Simulation summary

Crystal	Case	Functional	Remark	Position of the +1/0 charge transition level relative to the valence-band maximum of 4H-SiC [eV]
C on Si's site near the interface of nitrided SiO2 on the polar faces of 4H-SiC	in amorphous SiO2, 1.9 Å from interface 2 (nitrided SiO2 on C-face 4H-SiC(000-1)), site bonded to 4 O	TASK	one site in one model; the same calculation in HSE06 missed its lab check	0.27